Calculated properties

With transition-state theory on r2SCAN+rVV10, we obtain for the reaction [C4H9S]* + Ru(tmm)(CO)3 → [C4H9S]Ru(tmm)(CO)2* + CO (Ru(tmm)(CO)3 = tricarbonyl(trimethylenemethane)ruthenium) at a full inhibitor layer of butanethiol (bound by BuSH → C4H9S* + ½ H2; 5.7 per nm²) on bare Ru(0001) (1.57 nm² cell, gas at 10 Pa) (remark: not checked against measurements; from a constrained structure, not a true saddle; the final products' energy is unknown; with estimated vibrations) a log10 of the net rate per site in s⁻¹ at 150 °C, ignoring competing reactions of -73.2, a log10 of the net rate per site in s⁻¹ at 250 °C, ignoring competing reactions of -59.5 and a log10 of the net rate per site in s⁻¹ at 350 °C, ignoring competing reactions of -50.1.

Calculations on the reaction [C4H10O3P]* + Ru(PhEt)(Et-chd) → [C4H10O3P]Ru(PhEt)* + Et-chd (Ru(PhEt)(Et-chd) = (1-ethyl-1,4-cyclohexadiene)(ethylbenzene)ruthenium) at a full inhibitor layer of butylphosphonic acid (bound by BuPO3H2 → PC4H10O3* + ½ H2; 5.6 per nm²), less one molecule per cell, on TiN (100), bare (1.78 nm² slab cell, gas phase at 10 Pa) with transition-state theory on rev-vdW-DF2//r2SCAN+rVV10 (remark: not checked against measurements; from a constrained structure, not a true saddle; its electronic state is in doubt; the final products' energy is unknown; with estimated vibrations) yield a log10 of the net rate per site in s⁻¹ at 150 °C, ignoring competing reactions of -68.0, a log10 of the net rate per site in s⁻¹ at 250 °C, ignoring competing reactions of -55.3 and a log10 of the net rate per site in s⁻¹ at 350 °C, ignoring competing reactions of -46.6.

Calculations on the reaction HfCp(NMe2)3 → Hf(C5H5)(NMe2)2* + NMe2* (HfCp(NMe2)3 = (cyclopentadienyl)tris(dimethylamido)hafnium) on amorphous HfO₂ with 6.7 OH/nm² (1.19 nm² slab cell, gas phase at 10 Pa) with transition-state theory on rev-vdW-DF2//r2SCAN+rVV10 (remark: this method missed its lab check on sticking probabilities; a higher saddle may lie on the way; includes a rearrangement of the surface; no saddle was found; one patch of a glass that a learned potential made; the path is probably at a poor site; the product can fall back, so it assumes a further step that takes 1 s; with estimated vibrations) yield a log10 of the net rate per site in s⁻¹ at 150 °C, ignoring competing reactions of -8.5, a log10 of the net rate per site in s⁻¹ at 250 °C, ignoring competing reactions of -10.8, a log10 of the net rate per site in s⁻¹ at 350 °C, ignoring competing reactions of -12.3 and a log10 of the net rate per site in s⁻¹ at 450 °C, ignoring competing reactions of -13.4.

With transition-state theory on rev-vdW-DF2//r2SCAN+rVV10, we obtain for the reaction Cl* + SiH4 → H* + SiH3Cl on Si₀.₅Ge₀.₅(100)-(2×1):Cl (1 Cl per dimer atom) (1.22 nm² slab cell, gas phase at 10 Pa) (remark: this method missed its lab check on sticking probabilities; one random arrangement of the alloy) a log10 of the net rate per site in s⁻¹ at 150 °C, ignoring competing reactions of -11.8, a log10 of the net rate per site in s⁻¹ at 250 °C, ignoring competing reactions of -9.2, a log10 of the net rate per site in s⁻¹ at 350 °C, ignoring competing reactions of -7.4 and a log10 of the net rate per site in s⁻¹ at 450 °C, ignoring competing reactions of -6.1.

Calculations on the reaction SiH2I2 → SiH2I* + I* at a full inhibitor layer of aniline (bound by aniline → C6H6N* + ½ H2; 2.0 per nm²) on clean W(110) surface (1.48 nm² slab cell, gas phase at 10 Pa) with transition-state theory on r2SCAN+rVV10 (remark: not checked against measurements; an upper limit; with estimated vibrations) yield a log10 of the net rate per site in s⁻¹ at 250 °C, ignoring competing reactions of 4.1, a log10 of the net rate per site in s⁻¹ at 400 °C, ignoring competing reactions of 4.1 and a log10 of the net rate per site in s⁻¹ at 550 °C, ignoring competing reactions of 4.0.

With transition-state theory on optB88-vdW//r2SCAN+rVV10, we obtain for the reaction O-H* + MoF6 → O-MoF5* + HF at a full inhibitor layer of butylphosphonic acid (bound by BuPO3H2 + OH* → PC4H10O3* + H2O; 5.4 per nm²), less one molecule per cell, on amorphous Al₂O₃ with 7.2 OH/nm² (1.11 nm² slab cell, gas phase at 10 Pa) (remark: not checked against measurements; one patch of a glass that a learned potential made; the reference layer relaxed to a lower form; the slab has a lower form; with estimated vibrations) a log10 of the net rate per site in s⁻¹ at 250 °C, ignoring competing reactions of -4.1, a log10 of the net rate per site in s⁻¹ at 400 °C, ignoring competing reactions of -3.6 and a log10 of the net rate per site in s⁻¹ at 550 °C, ignoring competing reactions of -3.2.

Calculations on the reaction MoO2Cl2 → MoO2Cl* + Cl* at a full inhibitor layer of trichloro(propyl)silane (bound by Si(nPr)Cl3 → SiC3H7* + 3 Cl*; 2.0 per nm²), less one molecule per cell, on clean Mo(110) surface (1.54 nm² slab cell, gas phase at 10 Pa) with transition-state theory on r2SCAN+rVV10 (remark: not checked against measurements; an unconfirmed saddle; the inhibitors move aside, over an unknown barrier; the product can fall back, so it assumes a further step that takes 1 s; the reference layer relaxed to a lower form; with estimated vibrations) yield a log10 of the net rate per site in s⁻¹ at 250 °C, ignoring competing reactions of 2.0, a log10 of the net rate per site in s⁻¹ at 400 °C, ignoring competing reactions of 1.6 and a log10 of the net rate per site in s⁻¹ at 550 °C, ignoring competing reactions of 1.3.

Calculations on the reaction RuCpEt(CO)2 → RuC9H10O2* (in which the surface's Si-N bond parts; RuCpEt(CO)2 = dicarbonyl(cyclopentadienyl)(ethyl)ruthenium) at a full inhibitor layer of acetylacetone (enol) (bound by Hacac + NH2* → C5H7O2* + NH3; 3.4 per nm²) on a-Si₃N₄ with 4.3 NH₂/nm² and 4.3 NH/nm² (1.16 nm² slab cell, gas phase at 10 Pa) with transition-state theory on rev-vdW-DF2//r2SCAN+rVV10 (remark: not checked against measurements; from a constrained structure, not a true saddle; its edge-sharing tetrahedra may be unusually reactive; one patch of a glass that a learned potential made; the final products' energy is unknown; the slab has a lower form; with estimated vibrations) yield a log10 of the net rate per site in s⁻¹ at 150 °C, ignoring competing reactions of -60.4, a log10 of the net rate per site in s⁻¹ at 250 °C, ignoring competing reactions of -49.4 and a log10 of the net rate per site in s⁻¹ at 350 °C, ignoring competing reactions of -41.9.

With transition-state theory on HSE06-D3(BJ)//r2SCAN+rVV10, we obtain for the reaction O-[C3H9Si]* + SiH2(NEt2)2 → O-SiH2(NEt2)* + [C3H9Si]NEt2 (SiH2(NEt2)2 = bis(diethylamino)silane) at a full inhibitor layer of (dimethylamino)trimethylsilane (bound by SiMe3(NMe2) + H* → SiC3H9* + C2H7N; 0.7 per nm²) on methylated a-SiO₂ representing SiOCH, with surface densities of 2.8 nm⁻² for Si-CH₃ and 1.4 nm⁻² for OH (1.45 nm² slab cell, gas phase at 10 Pa) (remark: not checked against measurements; an unconfirmed saddle; one patch of a glass that a learned potential made; the slab may have a lower form; with estimated vibrations) a log10 of the net rate per site in s⁻¹ at 150 °C, ignoring competing reactions of -18.2, a log10 of the net rate per site in s⁻¹ at 250 °C, ignoring competing reactions of -15.4 and a log10 of the net rate per site in s⁻¹ at 350 °C, ignoring competing reactions of -13.4.

With transition-state theory on ωB97M-V//r2SCAN+rVV10, we obtain for the reaction Hf(MeCp)2Me(OMe) → Hf(MeCp)2(OMe)* + Me* (Hf(MeCp)2Me(OMe) = methoxo(methyl)bis(methylcyclopentadienyl)hafnium) on hydroxylated m-ZrO₂(1̄11) surface (4.5 bridging OH/nm²) (1.33 nm² slab cell, gas phase at 10 Pa) (remark: r2SCAN+rVV10 missed its lab check on sticking probabilities; includes a rearrangement of the surface; the product can fall back, so it assumes a further step that takes 1 s; with estimated vibrations) a log10 of the net rate per site in s⁻¹ at 150 °C, ignoring competing reactions of -0.6, a log10 of the net rate per site in s⁻¹ at 250 °C, ignoring competing reactions of -1.4, a log10 of the net rate per site in s⁻¹ at 350 °C, ignoring competing reactions of -3.9 and a log10 of the net rate per site in s⁻¹ at 450 °C, ignoring competing reactions of -5.7.

Calculations on the reaction aniline → NHPh* + H* (by N-H scission, opening one of the surface's Si-Si bonds) on Si(100)-(2×1):OH,H (one pair per dimer, OH confined to one side of the dimer row) (1.18 nm² slab cell, gas phase at 10 Pa) with transition-state theory on optB88-vdW//r2SCAN+rVV10 (remark: r2SCAN+rVV10 missed its lab check on sticking probabilities; the product can fall back, so it assumes a further step that takes 1 s; the saddle covers only part of the step) yield a log10 of the net rate per site in s⁻¹ at 150 °C, ignoring competing reactions of -6.3, a log10 of the net rate per site in s⁻¹ at 250 °C, ignoring competing reactions of -5.4, a log10 of the net rate per site in s⁻¹ at 350 °C, ignoring competing reactions of -6.1 and a log10 of the net rate per site in s⁻¹ at 450 °C, ignoring competing reactions of -7.1.

With transition-state theory on rev-vdW-DF2//r2SCAN+rVV10, we obtain for the reaction O-H* + Ru(EtCp)2 → O-Ru(EtCp)* + EtCpH (Ru(EtCp)2 = bis(ethylcyclopentadienyl)ruthenium) at a full inhibitor layer of bis(dimethylamino)dimethylsilane (bound by SiMe2(NMe2)2 + H* → SiC4H12N* + C2H7N; 2.0 per nm²) on amorphous TiO₂ with 4.1 OH/nm² (1.46 nm² slab cell, gas phase at 10 Pa) (remark: not checked against measurements; no saddle was found; one patch of a glass that a learned potential made; the products lie above the transition state; with estimated vibrations) a log10 of the net rate per site in s⁻¹ at 150 °C, ignoring competing reactions of -19.2, a log10 of the net rate per site in s⁻¹ at 250 °C, ignoring competing reactions of -14.9 and a log10 of the net rate per site in s⁻¹ at 350 °C, ignoring competing reactions of -12.2.

With transition-state theory on rev-vdW-DF2//r2SCAN+rVV10, we obtain for the reaction [C5H7O2]* + Zr(NMe2)4 → NMe2* + [C5H7O2]Zr(NMe2)3* (Zr(NMe2)4 = tetrakis(dimethylamido)zirconium) at a full inhibitor layer of acetylacetone (enol) (bound by Hacac → C5H7O2* + ½ H2; 2.7 per nm²) on bare Cu(111) (1.48 nm² cell, gas at 10 Pa) (remark: not checked against measurements; a product has no bond to the surface, and might desorb; from a constrained structure, not a true saddle; the product can fall back, so it assumes a further step that takes 1 s; with estimated vibrations) a log10 of the net rate per site in s⁻¹ at 150 °C, ignoring competing reactions of -5.1, a log10 of the net rate per site in s⁻¹ at 250 °C, ignoring competing reactions of -5.3 and a log10 of the net rate per site in s⁻¹ at 350 °C, ignoring competing reactions of -5.5.

Calculations on the reaction Hf(NMe2)4 → HfC8H24N4(H2)* (in which the surface's O-H bond parts, with what it took from the surface in brackets; Hf(NMe2)4 = tetrakis(dimethylamido)hafnium) on amorphous WO3 with 4.1 OH per nm² (a model of tungsten's native oxide) (1.46 nm² cell, gas at 10 Pa) with transition-state theory on rev-vdW-DF2//r2SCAN+rVV10 (remark: this method missed its lab check on sticking probabilities; no saddle was found; one patch of a glass that a learned potential made; the product can fall back, so it assumes a further step that takes 1 s) yield a log10 of the net rate per site in s⁻¹ at 150 °C, ignoring competing reactions of 4.1, a log10 of the net rate per site in s⁻¹ at 250 °C, ignoring competing reactions of 4.1, a log10 of the net rate per site in s⁻¹ at 350 °C, ignoring competing reactions of 3.7 and a log10 of the net rate per site in s⁻¹ at 450 °C, ignoring competing reactions of 0.8.